DFT results

Calculations on an In atom (bonded to 6 O; 3.56 Å from the defect) at an O vacancy (charge +2; the missing O was bonded to 3 In; nearest metals In at 2.3 Å, In at 2.3 Å, In at 2.6 Å, In at 3.0 Å and In at 3.5 Å) in amorphous In2O3 with HSE06 on r2SCAN geometries (remark: such values missed their lab check, which had only other elements; a learned potential made the glass; includes a lasting rearrangement of the glass) yield a ¹¹⁵In quadrupolar coupling constant C_Q of 188 MHz.